Calculated properties

When monoclinic Ba3MoO6 in P21/c is calculated with hybrid DFT (HSE06), the calculated widest gap near the Fermi level is 3.583 eV and the calculated gap between filled and empty levels is 3.583 eV.

When YScO3 in R3 is calculated with hybrid DFT (HSE06), the calculated widest gap near the Fermi level is 6.076 eV and the calculated gap between filled and empty levels is 6.076 eV. As measured, YScO3 (amorphous) has a band gap of 6.0 eV (film).

We ran revPBE0 on a V_Se^{0} center (6-fold site) in monoclinic KCu3Se2 in C2/m (36-atom cell) and found that its calculated widest gap near the Fermi level is 2.150 eV and its calculated gap between filled and empty levels is 2.150 eV.

We ran HSEsol on triclinic MoSCl3 in P-1 and found that its calculated widest gap near the Fermi level is 2.313 eV, its calculated gap between filled and empty levels is 2.313 eV and its largest spin moment on one atom is 0.776 μB.

We ran HSE12 on rhombohedral Ga3VO7 in R3m and found that its calculated widest gap near the Fermi level is 5.450 eV and its calculated gap between filled and empty levels is 5.450 eV.

We ran hybrid DFT (HSE06) on a N_P center in tetragonal Ba4P2S in I41/amd (1 in 8) and found that its calculated widest gap near the Fermi level is 1.746 eV and its calculated gap between filled and empty levels is 1.746 eV.

When a neutral rubidium-on-potassium antisite defect in orthorhombic rubidium potassium gold antimonide (RbKAuSb) in Ama2, no. 40 (32-atom cell) is calculated with hybrid DFT (HSE06), the calculated widest gap near the Fermi level is 1.598 eV and the calculated gap between filled and empty levels is 1.598 eV.

When GaAlS3 in Pnma is calculated with HLE17, the calculated widest gap near the Fermi level is 3.434 eV and the calculated gap between filled and empty levels is 3.434 eV.

When a Ba_Li^{0} center in hexagonal LiBaBi in P63/mmc (24-atom cell) is calculated with hybrid DFT (HSE06), the calculated widest gap near the Fermi level is 0.969 eV and the calculated gap between filled and empty levels is 0.000 eV.

When vacancy-ordered double perovskite rubidium hexachloroplatinate is calculated with CAM-B3LYP, the calculated widest gap near the Fermi level is 6.405 eV and the calculated gap between filled and empty levels is 6.405 eV.

We ran DD-PBE0 on a V_Te^{0} center (next to 3 Ge) in rhombohedral Ge2Bi2S2Te3 in R3m (36-atom cell) and found that its calculated widest gap near the Fermi level is 0.309 eV and its calculated gap between filled and empty levels is 0.047 eV.

We ran r2SCAN+rVV10 on a N_O center in orthorhombic scandium oxyfluoride in Pnma (1 in 16) and found that its calculated widest gap near the Fermi level is 2.984 eV and its calculated gap between filled and empty levels is 1.543 eV.